TiZrCN in P4mm, Cl substituting for C (next to 5 Ti and 1 Zr), 1 in 8; SCAN; density of states within about 0.4 eV of the Fermi energy: 0.323 states/eV per atom
Al3Rh2Ir in Cmmm; r2SCAN meta-GGA (remark: doubtful); density of states within about 0.4 eV of the Fermi energy: 0.255 states/eV per atom
Cu9NiPt2 in P4/mmm, substitutional Mn impurity at the Cu site (site 1 of 4), 11.1% Mn; GGA-PBE; density of states within about 0.4 eV of the Fermi energy: 0.408 states/eV per atom; spin polarization near the Fermi level: 1.26 %; total spin moment per cell: 4.162 μB; maximum local spin moment: 3.431 μB
AgCa in Cmcm, neutral Ca vacancy, 24-atom cell; r2SCAN meta-GGA; density of states within about 0.4 eV of the Fermi energy: 0.495 states/eV per atom